Computed values

Compound & Space group & System & Functional & Remark & Result \\
\hline
Mg$_{2}$Cd$_{3}$Se$_{2}$Te$_{3}$ & I-4m2, No. 119 & (100)-oriented surface, 6.7 Å thick & DFT-PBEsol & - & computed E$_{gap}$ 1.64 eV \\
Pd$_{3}$NiSe$_{8}$ & C2/m, No. 12 & S substitutional on Se (SSe) (site 2 of 3), 1/24 substitution & r²SCAN+D3(BJ) & - & ΔE$_{sub}$ 0.00 eV \\
V$_{2}$CoRu & P4/mmm, No. 123 & - & DFT (LDA) & doubtful: it includes the strain energy of another functional's geometry & mixing enthalpy with respect to Pm-3m VRu and Pm-3m VCo -1.719 meV per atom \\
SrIrIn$_{2}$ & - & slab model of the (001) surface, approximately 8 Å thick, with Al on the outermost In sites & DFT-PBEsol & - & DOS near E$_{F}$ (about ±0.2 eV) 0.515 states/eV per atom \\